Computed values

| formula | space group | theory | result |
|---|---|---|---|
| Ti3Ag2Ge3 | P21/c | r²SCAN | ρ 7.18 g/cm³; decomposition energy (negative if stable) 71 meV per atom; cohesive energy per atom 4.36 eV atom⁻¹; DOS at the Fermi level 0.43 per eV per atom |
| Sc3ZrO5N | I212121 | diffusion Monte Carlo on cohesion (with LDA's fixed nodes) | diffusion Monte Carlo cohesive energy 7.15 eV atom⁻¹ |